DFT results

transition-state theory on r²SCAN+rVV10 predicts that the reaction O-H* + HfCp(OMe)3 → O-Hf(C5H5)(OMe)2* + MeOH (HfCp(OMe)3 = (cyclopentadienyl)trimethoxohafnium) at a full inhibitor layer of butanethiol (bound by BuSH + OH* → C4H9S* + H2O; 3.3 per nm²) on amorphous HfO2 with 6.7 OH per nm² (1.19 nm² cell, gas at 10 Pa) (remark: not checked against measurements; a surface atom is drawn up, over an unknown barrier; an unconfirmed saddle; one patch of a glass that a learned potential made; with estimated vibrations) has a log10 of the prefactor of the reaction from the adsorbed state in s⁻¹ (250 °C) of 7.3 and a log10 of the rate constant of the reaction from the adsorbed state in s⁻¹ (250 °C) of -1.7.